DFT results

PET-OMat-S (machine-learned potential) run on BiAgRb2Br6 [Fm-3m, No. 225], -1% uniaxial strain along [111] finished: strain-induced change in total energy = 0.193 meV/atom, tension-positive uniaxial stress = -0.166 GPa
HSE06 run on Sn2Ge3SSe4 [R3m], +2.4% biaxial strain in the (10-10) plane finished: cell volume per atom = 25.2 A^3/atom